{"compound": "GeLaNRh", "space_group": "P4/nmm", "method": "r2SCAN meta-GGA", "400–700 nm absorption cross section per volume of a sphere in water in the small-particle limit [μm²/μm³]": 12, "700–1350 nm absorption cross section per volume of a sphere in water in the small-particle limit [μm²/μm³]": 9.9}
{"compound": "Br6Cs2SnTl2", "space_group": "C2/m", "method": "r2SCAN+SOC", "valence-band spin splitting Δ_v [meV]": 0.00, "valence-band spin-splitting strength α_v [eV Å]": 0.00, "conduction band spin-splitting energy [meV]": 0.00, "conduction-band spin-splitting coefficient α [eV Å]": 0.00}
{"compound": "FeRh2Zr5", "space_group": "Pbam", "method": "r2SCAN meta-GGA", "maximum ρλ over the transport axes [×10⁻¹⁶ Ω m²]": 31.3}
{"compound": "O6P2SrTl2", "space_group": "C2/m", "method": "r2SCAN meta-GGA", "mean Bader effective charge Q_B of Tl [e]": 0.79, "mean Bader effective charge Q_B of Sr [e]": 1.70, "mean Bader effective charge Q_B of P [e]": 3.03, "mean Bader effective charge Q_B of O [e]": -1.56}
{"compound": "NiPRh", "space_group": "P-62m", "method": "r2SCAN meta-GGA", "interband part of Im ε(ω) at a photon energy of 0.5 eV": 31, "interband part of Im ε(ω) at a photon energy of 0.75 eV": 29, "interband part of Im ε(ω) at a photon energy of 1 eV": 26, "interband part of Im ε(ω) at a photon energy of 1.25 eV": 26, "interband part of Im ε(ω) at a photon energy of 1.5 eV": 27, "interband part of Im ε(ω) at a photon energy of 2 eV": 23}
{"compound": "F4O2Rb2U", "space_group": "C2/m", "method": "r2SCAN shifted to the HSE06 gap+SOC", "refractive index (589 nm, 36° from c)": 1.52, "refractive index along the b axis at 589 nm": 1.55, "RI at 589 nm (vibration direction 38° from a)": 1.68}
{"compound": "MgRh4Si6", "space_group": "I-42m", "method": "r2SCAN meta-GGA", "distance between the nearest rhodium and silicon atoms [Å]": 2.32, "distance between the nearest magnesium and rhodium atoms [Å]": 2.83}
{"compound": "Hf2FeIr", "space_group": "Fm-3m", "method": "r2SCAN meta-GGA", "hafnium site moment [Bohr magnetons]": -0.21, "iron site moment [Bohr magnetons]": 1.77, "iridium site moment [Bohr magnetons]": 0.16}
{"compound": "NdCrAsO", "space_group": "P4/nmm", "method": "r2SCAN meta-GGA", "number of electrons in occupied 4p states per As atom": 4.0, "mean energy of the filled arsenic 4p states measured from the Fermi level [eV]": -2.96, "number of electrons in occupied 2p states per O atom": 4.8, "mean energy of the filled oxygen 2p states measured from the Fermi level [eV]": -3.80}
{"compound": "Mg5Ga2Al", "space_group": "P63/mmc", "method": "r2SCAN meta-GGA", "R(450 nm) [%]": 77, "R(550 nm) [%]": 77, "R(633 nm) [%]": 72, "R(650 nm) [%]": 70}
{"compound": "Ge4La2MnRh3", "space_group": "P-4m2", "method": "r2SCAN meta-GGA", "main component V_zz of the EFG tensor at La [×10²¹ V/m²]": 4.72, "EFG asymmetry parameter η at the La site": 0.05, "modulus of the lanthanum nuclear quadrupole coupling e²Qq/h [MHz]": 23.5, "highest zero-field quadrupole resonance frequency of the La nuclei [MHz]": 5.04, "main component V_zz of the EFG tensor at Mn [×10²¹ V/m²]": -0.96, "EFG asymmetry parameter η at the Mn site": 0.82}
{"compound": "BGe2Ir3Sc3", "space_group": "P-62m", "method": "r2SCAN meta-GGA", "R(450 nm) [%]": 40, "R(550 nm) [%]": 51, "R(633 nm) [%]": 56, "R(650 nm) [%]": 58}